Computed values

strained cells' levels (r2SCAN, without spin-orbit coupling) gives Ge2SbTe2 in R3m (temperature: 300, bands: hse06, carriers: electrons, doping: 19) an electrons' deformation potential of 3.1 eV.